Computed values

Hf2ZrTiO8 (Pm, monoclinic), -0.8% axial strain in the [010] direction / DFT-PBEsol / computed smallest direct gap: 3.034 eV
NaH2As3O9 (P-1, triclinic), (001) in-plane biaxial strain of -0.5% / DFT-PBEsol / computed smallest direct gap: 2.835 eV
InGa2P3 (Cmc21), -1% uniaxial strain along [100] / GLLB-SC / computed smallest direct gap: 1.898 eV
SiGe3O8 (Immm, orthorhombic), (001) in-plane biaxial strain of -1.5% / DFT-PBEsol / computed smallest direct gap: 2.650 eV